Simulation summary

Within HSE06+D3(BJ), C2N2O6S2 in C2/c (at 6 GPa) is found to have a lowest zone-centre optic mode frequency (negative when imaginary) of 81.95 cm-1.